Simulation summary

Task: estimate the ωB97M-V/SMD//B3LYP-D4 result for the aqueous oxidation of the Si-Ge bond of Si(OH)3-GeH3 (a cluster model of SiGe) by H2O2 with HCl (3 further explicit waters, etchant at 1 mol/L, its parts already together, multistep oxidation) (remark: this method missed its lab check; the change with temperature is unreliable; ωB97M-V's barriers for Ge and SiGe are far above those from measured etch rates).
Answer: Gibbs energy barrier at 80 °C (largest rise from the reactants or any minimum reached first) 105.7 kJ/mol and log10 of the Eyring rate per bond in s⁻¹ (80 °C, 1 mol/L of preassociated etchant) -2.8

Task: estimate the harmonic transition-state theory on RPBE//rev-vdW-DF2 result for the reaction Ni(tmeda)Cl* + Al(CH3)3Cl* → Ni(tmeda)(CH3)Cl* + Al(CH3)2Cl* on Al-terminated NiAl(100) (tmeda: tetramethylethylenediamine) (remark: a bond is so stretched that an adsorbate may be little more than its pieces; close to its periodic image, so may depend on the cell's size; the barrier may be far too high, as the path may not begin at the reactant's lowest pose; only an estimate, as no saddle converged).
Answer: log10 of the forward rate constant in s⁻¹ (200 °C, per site at unit coverages) 2.6, log10 of the forward rate constant in s⁻¹ (300 °C, per site at unit coverages) 4.5, log10 of the forward rate constant in s⁻¹ (400 °C, per site at unit coverages) 5.8 and log10 of the backward rate constant in s⁻¹ (300 °C, per site at unit coverages) 1.7

Q: What does CCSD(T)//ωB97X-D3(BJ) give for the gas-phase dissociation BCl2(OtBu) → BCl2 + OtBu (remark: not checked against measurements)?
A: The bond dissociation energy at 0 K is 5.88 eV.

Q: What does r²SCAN molecular dynamics give for the recoil ejection of MoF from the surface of monolayer of MoS2, then modified (S replaced by F: 2.9 per nm²) (kick along the outward normal to the group MoF as a whole with ligands that it shared with its neighbours, which has 3 Mo-S, 2 Mo-F and 1 F-Mo bonds to the surface and whose Mo lies 1.51 Å below the highest atom, 1.40 nm² cell at 0 K, one trajectory after a recoil of 11.29 eV, the departing fragment being the kicked atoms with any ligands that hung on them, less any that have broken away)?
A: The force pulling the departing fragment back (at 133.88 fs) is 2.19 eV/Å, the force pulling the departing fragment back (at 164.79 fs) is -3.05 eV/Å, the force pulling the departing fragment back (at 193.4 fs) is 2.79 eV/Å, the force pulling the departing fragment back (at 231.2 fs) is -2.61 eV/Å and the force pulling the departing fragment back (at 267.16 fs) is 1.30 eV/Å.

Task: estimate the r²SCAN+rVV10 result for interstitial F at the coincidence interface of NiAl(110) with two sheets of graphene (most stable site, one solute atom per 1.04 nm², matched at 9:20 surface cells, rotated by 30°, graphene strained by 0.8% and -1.2%) (remark: an idealized interface, with no sites tried inside the graphene).
Answer: shortest F-Al distance from the solute 1.90 Å, shortest F-Ni distance from the solute 2.37 Å, Bader charge of the F solute -0.97 e and Voronoi volume of the F solute 14.4 Å³

Q: What does r²SCAN+rVV10 give for the reaction La-O + H2O → La-OH + H-O of one molecule with one La-O bond in La2O3 in the amorphous state (one representative scissile bond (2.34 Å), attacked La centre bound to 7 O, leaving-group O bound to 4 La at 96°, 102° and 102° to the scissile bond) (remark: not checked against measurements; a learned potential made the glass; other bonds change too; the search is unsure in glasses with a metal)?
A: The energy of the molecule beside the bond before it reacts (relative to the free gas and the empty glass) is 0.17 eV.

Task: estimate the r²SCAN result for lithium fluoride in Fm-3m (shear plane (110), shear direction [1-10], remaining stresses zero) (remark: past the first instability in r2SCAN).
Answer: stiffness of the softest long-wavelength acoustic wave (at 14% shear strain) 24.4 GPa and stiffness of the softest long-wavelength acoustic wave (at 21% shear strain) 8.0 GPa

Task: estimate the r²SCAN result for a Zn atom (bonded to 4 O; 3.21 Å from the defect) at an O vacancy holding two H (charge +2; as one H on metal and a hydroxyl; the missing O was bonded to 2 Ga and 1 Zn; nearest metals Ga at 1.8 Å, Ga at 1.9 Å, Zn at 3.2 Å, Ga at 3.4 Å and Ga at 3.5 Å) in a-GaZnO (Ga:Zn = 2:1) (remark: such values missed their lab check; a learned potential made the glass; the sign means little, as η is near 1).
Answer: quadrupole coupling C_Q of ⁶⁷Zn 11.6 MHz and field-gradient asymmetry η 0.91